Computed values

[r²SCAN] Ag2V3S6Se (#157), neutral Se antisite on the Ag site, 36-atom supercell (remark: doubtful: the cells may differ in a second way, such as a distortion that only some of them made, so their differences needn't come from the stated change): electronic density of states near the Fermi level (within about 0.4 eV) = 0.480 states/eV per atom
[r²SCAN+SOC] PdCuSn (#139): electronic density of states near the Fermi level (within about 0.2 eV) = 0.351 states/eV per atom
[PBEsol+DMFT] tetragonal SrRuO3 (#140), In substitutional on Sr, 1 out of 8: largest long-lived d-shell local moment in the paramagnetic state = 1.105 μB, max. d-shell μ_inst = 1.788 μB
[SG4] Mg5S4Se (I4/mmm), (100) surface, 5.6 Å film: surface energy γ = 1.10 J m-2
[HSE] MgIrCoAl (#216), Rh substitutional on Co, 1 out of 8: substitution energy = -1.95 eV
[r²SCAN] NpCl4 (#141), (1 1 0) surface plane, t_film = 17.4 Å (remark: doubtful: the cell isn't fully relaxed): surface energy γ = -0.05 J m-2
[GGA-PBEsol] CsYSnCl6 (#149): V/N = 36.7 Å^3/atom
[HSEsol] Ir7NiSn2Ge2 (#8): electronic density of states near the Fermi level (within about 0.4 eV) = 0.428 states/eV per atom
[r²SCAN] Y2Sc3InN6 (#10), neutral missing N atom (next to 2 Sc and 4 Y), 24-atom cell, chemical potentials of the pure elements: defect formation energy = 4.29 eV
[GGA-PBEsol] ordered Ge0.375Si0.625 (#121), neutral missing Si atom (next to 3 Ge and 1 Si), 64-atom cell, Ge-rich growth conditions (remark: doubtful): defect formation energy = 2.91 eV
[PET-MAD-S 1.6 (machine-learned potential)] Sc2CoPt3Si4 (#115), Ga substitutional on Si (site 3 of 3), 1 out of 16: substitution energy = 0.73 eV
[EAM (force field)] Ag2Cu3 (P4/nmm), (001) surface, 16.4 Å film: surface energy γ = 0.93 J m-2
[r²SCAN] Sn2TiO4 (#135): formation energy per atom = -2.21 eV atom⁻¹
[SOGGA] Ca2CuNiSi4 (Imm2): electronic density of states near the Fermi level (within about 0.4 eV) = 0.288 states/eV per atom
[HSE] Hf3Fe2In3 (#157), Ge substitutional on In, 1 out of 9: electronic density of states near the Fermi level (within about 0.4 eV) = 0.518 states/eV per atom
[GFN1-xTB (tight binding)] InGa4ScN6 (#25): V/N = 12.6 Å^3/atom
[HSE] Ge5Si (#10), neutral interstitial Si, 72-atom cell, Si-rich growth conditions (remark: doubtful: it includes the strain energy of another functional's geometry): defect formation energy = 4.42 eV
[HSE] Zn5SeTe4 (I-4m2), Al substituting for Zn (site 2 of 3), 1 in 15: computed widest gap in the density of states around EF = 1.923 eV, computed energy gap between occupied and unoccupied states = 0.000 eV
[BEEF-vdW] RuFeCoGa (#216), Pd substitutional on Co, 1 out of 8: electronic density of states near the Fermi level (within about 0.4 eV) = 0.701 states/eV per atom, spin polarization around the Fermi energy = 11.63 %, cell spin magnetic moment = 35.36 μB, maximum site-projected spin moment = 2.845 μB
[r²SCAN+SOC] Ba2Zn4AlSn3 (P-4m2) (remark: doubtful): electronic density of states near the Fermi level (within about 0.4 eV) = 0.250 states/eV per atom
[r²SCAN+rVV10] Cs4Cu2SbBi (#38), Zn substitutional on Cu, 1 out of 8: cell spin magnetic moment = 0.995 μB, maximum site-projected spin moment = 0.089 μB
[HSE] ScCoZn (#157), Pt substitutional on Co (next to 6 Sc and 3 Zn), 1 out of 9: substitution energy = -2.89 eV
[HSE] SrScHfPt2 (#119), (1 0 0) surface plane, t_film = 9.1 Å (remark: doubtful: it includes the strain energy of another functional's geometry): surface energy γ = 1.31 J m-2
[MACE-MPA-0 (machine-learned potential)] FeCo3Ni8 (#162): bulk modulus B = 207 GPa
[N12] LaYAgAl (#216): electronic density of states near the Fermi level (within about 0.4 eV) = 0.873 states/eV per atom
[r²SCAN] YMnGe (#62), Fe substitutional on Mn, 1 out of 8: electronic density of states near the Fermi level (within about 0.4 eV) = 0.599 states/eV per atom, spin polarization around the Fermi energy = -3.64 %, cell spin magnetic moment = 0.870 μB, maximum site-projected spin moment = 3.647 μB
[HSE] LaRuNAs (P4/nmm), (100) surface, 8.1 Å film: vacuum work function = 3.14 eV
[r²SCAN] AgHS (#40), (1 1 0) surface plane, t_film = 8.6 Å: surface energy γ = 0.17 J m-2
[optB86b-vdW] KHBr2 (I4/mcm), Cl substituting for Br, 1 in 16 (remark: doubtful: it includes the strain energy of another functional's geometry): substitution energy = -0.31 eV
[TPSSh] LaZrSbO6 (#149), N substitutional on O, doped with 5.56% nitrogen: computed widest gap in the density of states around EF = 2.223 eV, computed energy gap between occupied and unoccupied states = 2.223 eV, cell spin magnetic moment = 1 μB, maximum site-projected spin moment = 0.573 μB
[GGA-PBEsol] LiCo6Ge6 (#191), (10-11) surface plane, t_film = 11.2 Å: surface energy γ = 1.84 J m-2
[vdW-DF-cx] AlN (#136): computed band gap Eg = 3.79 eV; vs measured: AlN (2H wurtzite, P63mc): band gap 6.3 eV (direct)